HfZrS2Te2 (space group Pm, No. 6)
functional: r2SCAN+D3(BJ)
energy of formation: -1.4 eV/atom

NbS2Cl2 (space group C2/m, No. 12)
functional: HSE06
remark: doubtful: the step to a band edge, which was taken from another method's bands, may not hold here
computed smallest direct gap: 2.337 eV